DFT results

Rb2NaCoF6 (Immm, #71) by r2SCAN+U -> m_e*[100] 12 m_e
Rb2PbSnCl6 (P21/c) by r2SCAN+rVV10 -> E_above_hull 32 meV per atom, E_coh 3.33 eV atom⁻¹, mass density 3.69 g/cm3, formation energy E_f calculated with spin–orbit coupling (SOC) -1.690 eV atom⁻¹
Rb3Bi3UTe8 (R-3m, #166) by r2SCAN+rVV10 -> total magnetic moment per atom 0.00 μB/atom
Mo3Al8 (C2/m) by DFT (r2SCAN) -> C44 135 GPa, C55 121 GPa, C66 137 GPa, C15 9.1 GPa, C25 -19.0 GPa, C35 -10.2 GPa
KOsONBr5 (P-1, #2) by r2SCAN+rVV10 -> atomic volume 28.8 Å³ per atom
SrPt2InSn (P4/nmm) by DFT (r2SCAN) -> R(450 nm) 45 %, R(550 nm) 61 %, R(633 nm) 58 %, R(650 nm) 61 %
BaPdCu2 (R3m, #160) by DFT (r2SCAN) -> width of the photon-energy range with hyperbolic dispersion 0.00 eV, mean imaginary part of the interband dielectric function from 800 to 2500 nm 18
Ca5GeSb2 (Pnma, #62) by r2SCAN+rVV10 -> average Bader charge of Ca 1.36 e, average Bader charge of Ge -2.54 e, average Bader charge of Sb -2.13 e
KNa2AsBr6 (R3, #146) by r2SCAN+rVV10 -> m_e* in the ab plane 6.3 m_e, conduction-band effective mass along c 3.6 m_e
Cu2AuZn (P4/mmm, #123) by DFT (r2SCAN) -> imaginary part of the interband dielectric function at 0.5 eV 77, imaginary part of the interband dielectric function at 0.75 eV 27, imaginary part of the interband dielectric function at 1 eV 10, imaginary part of the interband dielectric function at 1.25 eV 5.6, imaginary part of the interband dielectric function at 1.5 eV 3.7, imaginary part of the interband dielectric function at 2 eV 4.5
ScTaAg (P4/nmm, #129) by DFT (r2SCAN) -> C_abs/V of a small sphere in water (400–700 nm) 14 μm²/μm³, C_abs/V of a small sphere in water (700–1350 nm) 5.2 μm²/μm³
K2AgNiBr6 (I4/m) by r2SCAN+U+rVV10 -> atomic volume 27.8 Å³ per atom
Cs3TlCe2S6 (C2/m) by r2SCAN+SOC -> magnitude of the valence-band spin splitting 0.00 meV, valence-band spin-splitting strength α_v 0.00 eV Å, conduction-band spin splitting Δ_c 0.00 meV, k-linear conduction-band spin-splitting coefficient 0.00 eV Å
YRhSi (P21/c) by DFT (r2SCAN) -> mean imaginary part of the interband dielectric function from 800 to 2500 nm 27
Cs2PdClF3 (Amm2) by DFT (r2SCAN) -> average Bader charge of Cs 0.91 e, average Bader charge of Pd 0.93 e, average Bader charge of Cl -0.58 e, average Bader charge of F -0.72 e
NaPuMo2O8 (I-4, #82) by r2SCAN shifted to the HSE06 gap -> calculated absorption onset relative to the band gap 0.09 eV, photon energy at which the direct absorption coefficient reaches 10 μm⁻¹ 2.96 eV, α_dir(589 nm) 0.00 per μm, photovoltaic efficiency limit of a 0.5 μm film from direct optical transitions 11.9 %
V6SnAs (Pm-3) by DFT (r2SCAN) -> n(As 4s) per atom summed over filled states 1.5, E_F-referenced center of mass of the occupied As 4s partial DOS -12.32 eV, n(As 4p) per atom summed over filled states 3.8, E_F-referenced center of mass of the occupied As 4p partial DOS -4.63 eV
AgCu2SbSe4 (I-42m, #121) by DFT (r2SCAN) -> total solar absorptance of an opaque surface 66 %, daylight transmittance of a 10 nm film 50 %, width of the photon-energy range with hyperbolic dispersion 0.00 eV, mean imaginary part of the interband dielectric function from 800 to 2500 nm 13
Tl2NbOCl5 (I4mm, #107) by r2SCAN+rVV10 -> ΔE_f -1.63 eV atom⁻¹
Ba6AsTe2I3 (C2/m) by r2SCAN+rVV10 -> mean Ba Bader volume 30.8 Å3, mean As Bader volume 48.1 Å3, mean Te Bader volume 54.2 Å3, mean I Bader volume 53.6 Å3
Nb12IrAu3 (Pmmm, #47) by DFT (r2SCAN) -> C_abs/V of a small sphere in water (400–700 nm) 10 μm²/μm³, C_abs/V of a small sphere in water (700–1350 nm) 3.1 μm²/μm³
CaMg2Zn3 (P6_3/mmc, #194) by DFT (r2SCAN) -> nearest-neighbour Zn–Zn distance 2.70 Å, distance between the nearest magnesium and zinc atoms 2.79 Å, distance between the nearest calcium and zinc atoms 3.01 Å
AgSnO(AsO4) (C2/c, #15) by DFT (r2SCAN) -> EFG V_zz (Ag) 9.03 ×10²¹ V/m², EFG asymmetry parameter η at the Ag site 0.88, EFG V_zz (Sn) -21.4 ×10²¹ V/m², EFG asymmetry parameter η at the Sn site 0.29, EFG V_zz (As) -1.72 ×10²¹ V/m², EFG asymmetry parameter η at the As site 0.90
GdV6Sn6 (P6/mmm, #191) by DFT (r2SCAN) -> V NQCC (absolute value) 4.85 MHz, highest-frequency V NQR line 0.988 MHz
Y2S3 (P21/m) by DFT (r2SCAN) -> first-order pressure coefficient of the electronic gap -38.4 meV/GPa, calculated volumetric deformation potential of the energy gap 2.89 eV, calculated a_V (lowest direct gap) 2.89 eV, bulk modulus (K) 75.3 GPa
Pd4PtCu3 (Pmma, #51) by DFT (r2SCAN) -> C_abs/V of a small sphere in water (400–700 nm) 17 μm²/μm³, C_abs/V of a small sphere in water (700–1350 nm) 3.4 μm²/μm³
KMgCoCl5 (C2/c) by r2SCAN+U+rVV10 -> Mg NQCC (absolute value) 6.91 MHz, highest-frequency Mg NQR line 1.99 MHz, EFG V_zz (Co) -1.82 ×10²¹ V/m², EFG asymmetry parameter η at the Co site 0.88, Co NQCC (absolute value) 18.5 MHz, highest-frequency Co NQR line 3.63 MHz
CaSc2Pt2 (I4/mmm, #139) by DFT (r2SCAN) -> width of the photon-energy range with hyperbolic dispersion 0.00 eV, mean imaginary part of the interband dielectric function from 800 to 2500 nm 25
InGeIrO6 (P-31c, #163) by DFT (r2SCAN) -> EFG V_zz (In) -2.25 ×10²¹ V/m², EFG asymmetry parameter η at the In site 0.00, In NQCC (absolute value) 42.1 MHz, highest-frequency In NQR line 7.01 MHz, EFG V_zz (Ge) 2.29 ×10²¹ V/m², EFG asymmetry parameter η at the Ge site 0.00
SrAu11Ga (C2/m) by DFT (r2SCAN) -> C46 -5.2 GPa
Be(NH3)2F2 (P21/c) by r2SCAN+SOC -> magnitude of the valence-band spin splitting 0.00 meV, valence-band spin-splitting strength α_v 0.00 eV Å, conduction-band spin splitting Δ_c 0.00 meV, k-linear conduction-band spin-splitting coefficient 0.00 eV Å
Na2LiPSe4 (I-4, #82) by DFT (r2SCAN) -> r2SCAN band gap without spin-orbit coupling 1.74 eV